r²SCAN predicts that Nb2VCr (space group C2) has a N(E) within ~0.4 eV of E_F of 1.027 states/eV per atom, a shear modulus (VRH average) of 43.96 GPa, a Hill Young's modulus E_H of 122.6 GPa, an energy of mixing ΔE_mix (reference states: V3Cr and Nb3Cr, both in space group Immm) of 28.81 meV/atom, a Poisson's ratio (Voigt–Reuss–Hill average) of 0.394 and a polycrystalline longitudinal sound velocity of 5.652 km/s.

GGA-PBEsol predicts that Al substituting for Ge in TiRh4Zn2Ge (space group P4/mmm) (1 in 4) has a N(E) within ~0.4 eV of E_F of 0.281 states/eV per atom.

HSEsol predicts that Fe4Pt5Ni (space group P4/mmm) has a N(E) within ~0.4 eV of E_F of 0.423 states/eV per atom, a spin polarization around the Fermi energy of -49.91 % and a highest spin magnetic moment among all atomic sites of 3.479 μ_B.

HSE gives cadmium substituting for gold in Ba2LaAu (space group P4mm) (1 in 8) a N(E) within ~0.4 eV of E_F of 1.049 states/eV per atom.